Simulation summary

## additional O atom in a-Ti42C17N41, one simulation box, energy maximum along the lowest-barrier percolating route, surrounded by Ti at 1.85, 2.02 and 2.12 Å, before zero-point correction
PBEsol on rescaled r2SCAN geometries results
remark: not checked against measurements; a most stable site has a host atom moved to another place, and a lower one may have been missed; an unconverged hop may be higher; for H in metallic glasses such barriers are mostly above the measured ones; a learned potential made the glass
diffusion activation energy: 3.99 eV

## an extra He atom in amorphous Ti37Al27C36, in one cell, at the highest saddle of the easiest endless path, with nearby atoms Al 2.14, Al 2.15, Al 2.20, C 2.24, C 2.35, Ti 2.51, Ti 2.53, Ti 2.95, Ti 3.17, Ti 3.20 Å away, without zero-point energy
PBEsol on rescaled r2SCAN geometries results
remark: not checked against measurements; a site's energy may be too low, if the glass itself settled; a cell of the glass isn't fully settled; the settled glass's own saddles weren't calculated, which makes the barrier unsure; a most stable site has a host atom moved to another place, and a lower one may have been missed; for H in metallic glasses such barriers are mostly above the measured ones; a learned potential made the glass
diffusion activation energy: 1.21 eV

## additional B atom in a-Ti35Si22N43, in one cell, at the highest saddle of the easiest endless path, with nearby atoms N 1.90, Si 1.96, Ti 2.03, Si 2.09, Ti 2.16, Ti 2.24 Å away, without zero-point energy
PBEsol on rescaled r2SCAN geometries results
remark: not checked against measurements; a most stable site has a host atom moved to another place, and a lower one may have been missed; for H in metallic glasses such barriers are mostly above the measured ones; a learned potential made the glass
diffusion activation energy: 2.43 eV

## additional Cl atom in a-Ir45Ta55, in one cell, at the highest saddle of the easiest endless path, with nearby atoms Ta 2.35, Ir 2.38, Ta 2.38, Ta 2.39, Ir 2.50, Ta 2.91 Å away, without zero-point energy
RPBE on rescaled r2SCAN geometries results
remark: not checked against measurements; a most stable site has a host atom moved to another place, and a lower one may have been missed; for H in metallic glasses such barriers are mostly above the measured ones; a learned potential made the glass
diffusion activation energy: 1.87 eV

## additional F atom in a-Ti35Si22N43, one amorphous cell, bottleneck saddle of the minimum-barrier percolation path, Ti 1.99 Å, Ti 2.00 Å, Si 2.40 Å nearby, zero-point energy excluded
PBEsol on rescaled r2SCAN geometries results
remark: not checked against measurements; a site's energy may be too low, if the glass itself settled; a most stable site has a host atom moved to another place, and a lower one may have been missed; for H in metallic glasses such barriers are mostly above the measured ones; a learned potential made the glass
diffusion activation energy: 2.84 eV